Task: estimate the r2SCAN meta-GGA result for W at the Σ7 symmetric tilt grain boundary with [0001] tilt axis and (21-30) boundary plane in hcp Ru (one solute per 0.61 nm² of boundary area) (remark: not checked against measurements; the host has moments that may be an artifact).
Answer: ΔE_seg,FS from substitutional bulk Ru, solute in as-cleaved position, negative if bound 0.16 eV